First-principles data

* Al2GaInN4 (P-42m, #111): HSEsol calculated smallest direct gap 2.923 eV
* Cu2O2Sr (I4_1/amd, #141), -1.6% biaxial strain in the (001) plane: PBE volume 14.9 Å³/atom